Calculated properties

* Ge2ON2 [Cmc21, orthorhombic], self-localized electron: r²SCAN (remark: no self-trapped carrier was found) trapping energy 0.00 eV
* Ba8IrO2(001) slab [C2/m, monoclinic], O termination above Ba: r2SCAN+rVV10 surface energy 0.36 J/m²
* TaVO4(001) slab [P2/c, monoclinic], 2 O termination above TaV: r2SCAN+U surface energy 1.60 J/m²
* Ba3Ti2O7(001) slab [I4/mmm, tetragonal], BaO termination above TiO2, from the bulk band edges: HSE06 electron affinity 0.56 eV